- triclinic Pd$_{18}$P$_{23}$S$_{13}$ (P1, No. 1): r2SCAN meta-GGA shear modulus 28 GPa, modulus of elasticity 75 GPa
- HgMo2O7 (Cmc21): r²SCAN+D4 ρ 6.67 g/cm^3, signed distance to the hull of all other phases (positive above) 129 meV atom⁻¹
- monoclinic K$_{8}$Ba$_{8}$Nb$_{8}$TeS$_{31}$ (Pm, No. 6): HSEsol calculated band gap E$_{g}$ 2.88 eV
- (10-12) hexagonal LiPdBi surface (P6$_{3}$/mmc, No. 194): r²SCAN+rVV10 electron work function 4.13 eV
- monoclinic Sc$_{2}$Te$_{3}$ (C2/m, No. 12): r²SCAN+rVV10 ΔE$_{f}$ -1.39 eV atom⁻¹
- (100) cubic In$_{4}$GeS$_{4}$ surface (Pa-3, No. 205): r2SCAN meta-GGA surface energy per unit area 0.61 J/m2
- (100) monoclinic AgIn$_{23}$Sb$_{8}$S$_{48}$ surface (Pm, No. 6): r2SCAN meta-GGA (remark: may be polar) surface energy per unit area 0.24 J/m2
- (20-21) hexagonal MgSc$_{2}$Ga$_{2}$O$_{7}$ surface (P6$_{3}$mc, No. 186): r2SCAN meta-GGA surface energy per unit area 1.34 J/m2